First-principles data

Within DFT (PBEsol), monoclinic Fr2K3Cl5 (space group C2/m) is found to have a G_VRH of 7.24 GPa, a Hill-averaged Young's modulus of 18.77 GPa, an isotropic Poisson ratio (VRH) of 0.297, a polycrystalline longitudinal sound velocity of 2.706 km/s and a transverse elastic wave velocity in the polycrystal of 1.455 km/s. Within DFT (PBEsol), orthorhombic CsRbK2Zn2O4 (space group Amm2) is found to have a G_VRH of 10.96 GPa, a Hill-averaged Young's modulus of 29.16 GPa, a maximum zone-centre vibrational frequency of the computational cell of 765.6 1/cm, a mixing energy relative to RbKZnO2 and CsKZnO2 in the I4mm structure of 2.838 meV atom⁻¹, an isotropic Poisson ratio (VRH) of 0.330 and a polycrystalline longitudinal sound velocity of 3.437 km/s. Within SevenNet-0 (machine-learned potential), BaScGeF (space group P4/nmm) is found to have a G_VRH of 20.29 GPa, a Hill-averaged Young's modulus of 54.37 GPa, a C11 of 79.39 GPa, a C12 of 47.88 GPa, a C13 of 47.71 GPa and a C33 of 66.16 GPa. Within DFT (PBEsol), tetragonal Hg3ZnTe4 (space group I-42m) is found to have a G_VRH of 16.15 GPa, a Hill-averaged Young's modulus of 43.15 GPa, a C11 of 56.67 GPa, a C12 of 37.59 GPa, a C13 of 37.60 GPa and a C33 of 56.48 GPa. Within DFT (PBEsol), cubic Mg3PCl3 (space group Pm-3m) is found to have a G_VRH of 37.57 GPa, a Hill-averaged Young's modulus of 92.35 GPa, a C11 of 113.3 GPa, a C12 of 28.55 GPa and a C44 of 34.68 GPa. Within PET-OMat-S+D3(BJ) (machine-learned potential), GeBiSe3 (space group R-3) is found to have a G_VRH of 14.36 GPa, a Hill-averaged Young's modulus of 37.04 GPa, a C11 of 66.49 GPa, a C12 of 24.94 GPa, a C13 of 15.81 GPa and a C33 of 34.99 GPa. trigonal CoNiCuAl2 (space group P3m1) was studied in EAM (force field), where its G_VRH equals 21.00 GPa, its Hill-averaged Young's modulus equals 59.02 GPa, its C11 equals 131.5 GPa, its C12 equals 104.8 GPa, its C13 equals 71.46 GPa and its C33 equals 175.6 GPa. Within MACE-MPA-0 (machine-learned potential), cubic TiNi2Pb (space group Fm-3m) is found to have a G_VRH of 24.82 GPa, a Hill-averaged Young's modulus of 70.15 GPa, a C11 of 144.9 GPa, a C12 of 130.0 GPa, a C44 of 52.20 GPa and an isotropic Poisson ratio (VRH) of 0.413. BC8 Si (pressure: 2 GPa) was studied in DFT (r2SCAN), where its G_VRH equals 78.64 GPa, its Hill-averaged Young's modulus equals 187.5 GPa, its C11 equals 210.3 GPa, its C12 equals 47.10 GPa, its C44 equals 76.73 GPa and its isotropic Poisson ratio (VRH) equals 0.192. Experiment gives Si (Fd-3m) at ambient pressure a shear modulus of 66.2 GPa, a Young's modulus of 170 GPa and a Poisson's ratio of 0.23 (substrate). Within MACE-MPA-0 (machine-learned potential), trigonal BaFeZnF6 (space group P312) is found to have a G_VRH of 16.38 GPa, a Hill-averaged Young's modulus of 44.44 GPa, a C11 of 75.24 GPa, a C12 of 46.68 GPa, a C13 of 39.50 GPa and a C33 of 65.31 GPa. Within PET-OMat-S (machine-learned potential), tetragonal Ta3Ni2 (space group I4/mmm) is found to have a G_VRH of 42.68 GPa, a Hill-averaged Young's modulus of 119.3 GPa, a C11 of 223.9 GPa, a C12 of 212.8 GPa, a C13 of 153.4 GPa and a C33 of 264.0 GPa. orthorhombic LuScO2BrCl (space group Pmm2) was studied in SevenNet-l3i5+D3(BJ) (machine-learned potential), where its G_VRH equals 16.84 GPa, its Hill-averaged Young's modulus equals 43.36 GPa and its isotropic Poisson ratio (VRH) equals 0.287. Within DFT (PBEsol), tetragonal KYF4 (space group P4/mmm) is found to have a G_VRH of 36.38 GPa, a Hill-averaged Young's modulus of 92.80 GPa, a C11 of 145.4 GPa, a C12 of 55.15 GPa and a C13 of 32.47 GPa. Within SevenNet-0 (machine-learned potential), monoclinic CsKAs2O4 (space group C2) is found to have a G_VRH of 10.58 GPa, a Hill-averaged Young's modulus of 27.89 GPa, an isotropic Poisson ratio (VRH) of 0.318, a polycrystalline longitudinal sound velocity of 3.239 km/s, a transverse elastic wave velocity in the polycrystal of 1.673 km/s and a Debye temperature from elastic constants of 201.6 K. IrAl2 (space group P-62m) was studied in MACE-MPA-0 (machine-learned potential), where its G_VRH equals 81.93 GPa, its Hill-averaged Young's modulus equals 213.9 GPa, its C11 equals 334.3 GPa, its C12 equals 170.9 GPa, its C13 equals 97.98 GPa and its C33 equals 274.5 GPa. Within SevenNet-0 (machine-learned potential), orthorhombic Ta2NbCN2 (space group Imm2) is found to have a G_VRH of 81.16 GPa, a Hill-averaged Young's modulus of 220.1 GPa, an isotropic Poisson ratio (VRH) of 0.356, a polycrystalline longitudinal sound velocity of 5.606 km/s, a transverse elastic wave velocity in the polycrystal of 2.649 km/s and a Debye temperature from elastic constants of 389.4 K. tetragonal KMgSb (space group P4/nmm) was studied in DFT (PBEsol), where its G_VRH equals 15.24 GPa, its Hill-averaged Young's modulus equals 37.84 GPa, its C11 equals 56.25 GPa, its C12 equals 7.65 GPa and its C13 equals 14.17 GPa. Within PET-OMAD-S (machine-learned potential), tetragonal ZrVAg (space group P4/nmm) is found to have a G_VRH of 20.70 GPa, a Hill-averaged Young's modulus of 58.60 GPa, a C11 of 155.1 GPa, a C12 of 81.78 GPa, a C13 of 110.8 GPa and a C33 of 125.6 GPa. Within GFN1-xTB (tight binding), Al3P2As (space group Imm2) is found to have a G_VRH of 35.37 GPa, a Hill-averaged Young's modulus of 90.71 GPa, an isotropic Poisson ratio (VRH) of 0.282, a hardness (Vickers, empirical estimate) of 5.341 GPa, a polycrystalline longitudinal sound velocity of 6.437 km/s and a transverse elastic wave velocity in the polycrystal of 3.546 km/s. Within SevenNet-0 (machine-learned potential), CoNi5 (space group P-62m) is found to have a G_VRH of 83.21 GPa, a Hill-averaged Young's modulus of 221.8 GPa, a C11 of 343.4 GPa, a C12 of 182.5 GPa, a C13 of 136.1 GPa and a C33 of 391.8 GPa. Within PET-OMat-S (machine-learned potential), rhombohedral Na2TlBiBr6 (space group R3) is found to have a G_VRH of 5.19 GPa, a Hill-averaged Young's modulus of 13.92 GPa, a C11 of 21.39 GPa, a C12 of 11.96 GPa, a C13 of 11.09 GPa and a C33 of 20.33 GPa. tetragonal Ta2AgPt5 (space group P4/mmm) was studied in SevenNet-0 (machine-learned potential), where its G_VRH equals 46.75 GPa, its Hill-averaged Young's modulus equals 132.0 GPa, its C11 equals 277.5 GPa, its C12 equals 238.1 GPa, its C13 equals 220.4 GPa and its C33 equals 350.9 GPa. Within DFT (PBEsol), tetragonal Ru2Ga3 (space group I4/mmm) is found to have a G_VRH of 72.94 GPa, a Hill-averaged Young's modulus of 194.2 GPa, a C11 of 312.4 GPa, a C12 of 146.4 GPa, a C13 of 131.6 GPa and a C33 of 285.3 GPa. Within GFN1-xTB (tight binding), orthorhombic In2Ga3BP6 (space group Pmm2) is found to have a G_VRH of 35.66 GPa, a Hill-averaged Young's modulus of 93.40 GPa, an isotropic Poisson ratio (VRH) of 0.310, a hardness (Vickers, empirical estimate) of 5.384 GPa, a polycrystalline longitudinal sound velocity of 5.641 km/s and a transverse elastic wave velocity in the polycrystal of 2.961 km/s. chalcopyrite CdGeP2 was studied in DFT (r2SCAN), where its G_VRH equals 39.22 GPa, its Hill-averaged Young's modulus equals 100.1 GPa, its C11 equals 113.5 GPa, its C12 equals 53.98 GPa, its C13 equals 58.59 GPa and its C33 equals 100.6 GPa. rhombohedral LiYTe2 (space group R-3m) was studied in PET-MAD-S 1.6 (machine-learned potential), where its G_VRH equals 19.87 GPa, its Hill-averaged Young's modulus equals 49.76 GPa, its C11 equals 72.24 GPa, its C12 equals 18.88 GPa, its C13 equals 17.36 GPa and its C33 equals 52.97 GPa. tetragonal CuGa3Sb2Te2 (space group P-4m2) was studied in DFT (PBEsol), where its G_VRH equals 27.48 GPa, its Hill-averaged Young's modulus equals 70.33 GPa, its C11 equals 93.79 GPa, its C12 equals 24.49 GPa, its C13 equals 41.09 GPa and its C33 equals 77.18 GPa. Within PET-OMat-S+D3(BJ) (machine-learned potential), tetragonal MgHgZn2S4 (space group I-42m) is found to have a G_VRH of 22.82 GPa, a Hill-averaged Young's modulus of 61.39 GPa, a C11 of 81.65 GPa, a C12 of 56.15 GPa, a C13 of 57.59 GPa and a C33 of 89.39 GPa. Within DFT-LDA, half-Heusler TiCoAs (space group F-43m) is found to have a G_VRH of 102.2 GPa, a Hill-averaged Young's modulus of 260.8 GPa, a C11 of 324.9 GPa, a C12 of 129.4 GPa and a C44 of 105.2 GPa. Within PET-OMAD-S (machine-learned potential), orthorhombic GaAl5Sb6 (space group Pmm2) is found to have a G_VRH of 28.69 GPa, a Hill-averaged Young's modulus of 71.59 GPa, an isotropic Poisson ratio (VRH) of 0.248, a hardness (Vickers, empirical estimate) of 4.332 GPa, a polycrystalline longitudinal sound velocity of 4.382 km/s and a transverse elastic wave velocity in the polycrystal of 2.537 km/s. monoclinic Ga2Al4N3As3 (space group Cm) was studied in PET-MAD-S 1.6 (machine-learned potential), where its G_VRH equals 54.21 GPa, its Hill-averaged Young's modulus equals 137.5 GPa, its isotropic Poisson ratio (VRH) equals 0.268, its polycrystalline longitudinal sound velocity equals 6.214 km/s, its transverse elastic wave velocity in the polycrystal equals 3.499 km/s and its Debye temperature from elastic constants equals 459.3 K. monoclinic Sc2In2Se5S (space group Cm) was studied in rVV10, where its G_VRH equals 16.45 GPa, its Hill-averaged Young's modulus equals 42.94 GPa, its isotropic Poisson ratio (VRH) equals 0.305 and its harmonic mean of the directional hole effective masses equals 0.373 m₀.